## (010) InGaS2 surface (space group #11), film thickness 5.5 Å
GW (G0W0 from PBEsol) results
theoretical smallest direct gap: 3.526 eV

## (001) gamma-MnO2 surface (space group #12), film thickness 15.0 Å
PBEsol results
remark: not the ground state
net magnetic moment: 1.00 μB per atom

## CoNiCu2 (space group #156)
TASK results
density of states within about 0.4 eV of the Fermi level: 0.626 states/eV per atom
spin polarisation near the Fermi level: -53.83 %
largest spin moment on one atom: 1.862 μB

## In4AsSb3 (space group #2), neutral antisite In on the Sb sublattice (site 1 of 2), supercell size: 32 atoms
PBEsol results
density of states within about 0.4 eV of the Fermi level: 0.505 states/eV per atom

## AgCu3 (space group #123)
r²SCAN+SOC results
density of states within about 0.2 eV of the Fermi level: 0.291 states/eV per atom

## Ba2Ga2SnGeSb6 (space group #6)
PBEsol results
formation energy: -0.31 eV per atom

## In3AlP2Sb2 (space group #6), Sn-on-P substitution (next to 1 Al and 3 In), 1 out of 8
PBEsol results
density of states within about 0.4 eV of the Fermi level: 0.163 states/eV per atom

## In7GeN6As2 (space group P1), close pair
HSE06 results
density of states within about 0.4 eV of the Fermi level: 0.050 states/eV per atom

## Zn6S5Se (space group #21), neutral native Zn interstitial, 24-site supercell, all Δμ = 0 relative to the elemental phases
PBEsol results
formation energy: 3.39 eV

## Mg3Sn2ZnO6 (space group #6), neutral Sn vacancy (site 1 of 2), 24-site supercell, all Δμ = 0 relative to the elemental phases
vdW-DF2 results
remark: doubtful: it includes the strain energy of another functional's geometry
formation energy: 1.49 eV

## La3Zn2Al, slab model of the (110) surface, roughly 13 Å in thickness, outermost Al sites occupied by In
optPBE-vdW results
density of states within about 0.2 eV of the Fermi level: 0.873 states/eV per atom

## (100) LaPd6Te2 surface (space group #107), film thickness 4.1 Å
BEEF-vdW results
work function: 4.23 eV